DFT results

CH3OH on I/Mo(110) at an I precoverage of 5.3 atoms/nm², in-plane cell area 1.12 nm²
functional: r2SCAN+rVV10//rev-vdW-DF2
remark: the same calculation in rev-vdW-DF2 missed its lab check on clean surfaces; the layer rearranges into a higher form than its reference, and a lower one may exist
adsorption energy (negative values indicate binding): -0.87 eV
weakening of adsorption relative to the clean surface (positive if weaker): 0.10 eV

HfCp(NMe2)3 adsorbed on bare wurtzite ZnO(10-10), non-dissociative adsorption, θ = 0.54 nm⁻²
functional: r2SCAN+rVV10
remark: not checked against measurements; partly dissociated, with a bond stretched by over 18%
E_ads (negative for stable adsorption): -3.02 eV

Si2H6 adsorbed on Si-terminated NbSi2(10-12) precovered with 6.5 Br per nm², 1.53 nm² cell
functional: optB88-vdW//rev-vdW-DF2
remark: the same calculation in rev-vdW-DF2 missed its lab check on clean surfaces; the surface itself rearranges; an adsorbed state may be short-lived
adsorption energy (negative values indicate binding): -0.44 eV

Co(tmeda)Cl2 adsorbed on Si-terminated CoSi2(111) precovered with 8.1 Cl per nm², 1.49 nm² cell, tmeda: tetramethylethylenediamine
functional: rev-vdW-DF2
remark: this method missed its lab check on clean surfaces; the surface itself rearranges
adsorption energy (negative values indicate binding): -0.98 eV